{"formula": "SiOCH, modeled as methylated amorphous SiO2 with 2.8 Si-CH3 and 1.4 OH per nm²", "case": "reaction O-H* + Ni(dmap)2 → O-Ni(dmap)* + Hdmap (Ni(dmap)2 = bis(1-dimethylamino-2-propoxo)nickel), 1.45 nm² cell, gas at 10 Pa", "xc": "transition-state theory on rev-vdW-DF2//r2SCAN+rVV10", "remark": "this method missed its lab check on sticking probabilities; a lower path may exist; a spin crossing wasn't calculated; its electronic state is in doubt; one patch of a glass that a learned potential made; the slab may have a lower form", "Arrhenius activation energy referenced to the adsorbed state at 250 °C [eV]": 0.80, "lg(k/s⁻¹) for the reaction starting from the adsorbed state, 250 °C": 6.3, "log10 of the backward rate constant (s⁻¹) at 250 °C": 12.9, "log10 of the reactive sticking coefficient at 250 °C": -3.5}
{"formula": "a-HfO2 (6.7 OH/nm²)", "case": "reaction O-H* + Hf(OiPr)4 → O-Hf(OiPr)3* + iPrOH (Hf(OiPr)4 = tetraisopropoxohafnium), 2.39 nm² cell, gas at 10 Pa", "xc": "transition-state theory on optB88-vdW//r2SCAN+rVV10", "remark": "r2SCAN+rVV10 missed its lab check on sticking probabilities; one patch of a glass that a learned potential made", "Arrhenius activation energy referenced to the adsorbed state at 250 °C [eV]": 0.72, "lg(k/s⁻¹) for the reaction starting from the adsorbed state, 250 °C": 5.8, "log10 of the backward rate constant (s⁻¹) at 250 °C": 12.7, "log10 of the reactive sticking coefficient at 250 °C": 0.0}
{"formula": "O-terminated TiN(111) with 1 ML O on the sites of the next N layer and H on 1/3 of the O atoms", "case": "reaction O-H* + MoO2(acac)2 → O-MoO2(acac)* + Hacac (MoO2(acac)2 = bis(acetylacetonato)dioxomolybdenum), 1.62 nm² cell, gas at 10 Pa", "xc": "transition-state theory on optB88-vdW//r2SCAN+rVV10", "remark": "r2SCAN+rVV10 missed its lab check on sticking probabilities; a structure isn't fully relaxed; includes a rearrangement of the surface; other bonds change too; the path was followed in a higher electronic state", "Arrhenius activation energy referenced to the adsorbed state at 250 °C [eV]": 1.56, "lg(k/s⁻¹) for the reaction starting from the adsorbed state, 250 °C": -2.0}
{"formula": "clean Cu(111) surface", "case": "reaction [C4H9S]* + HfCp(OMe)3 → OMe* + [C4H9S]Hf(C5H5)(OMe)2 (HfCp(OMe)3 = (cyclopentadienyl)trimethoxohafnium) at a full inhibitor layer of butanethiol (bound by BuSH → C4H9S* + ½ H2; 6.1 per nm²), 1.48 nm² cell, gas at 10 Pa", "xc": "transition-state theory on rev-vdW-DF2//r2SCAN+rVV10", "remark": "not checked against measurements; a surface atom is drawn up, over an unknown barrier; an inhibitor lifts off the surface, over an unknown barrier; from a constrained structure, not a true saddle; with estimated vibrations", "Arrhenius activation energy referenced to the adsorbed state at 250 °C [eV]": 3.72, "lg(k/s⁻¹) for the reaction starting from the adsorbed state, 250 °C": -25.4, "log10 of the reactive sticking coefficient at 250 °C": -41.0}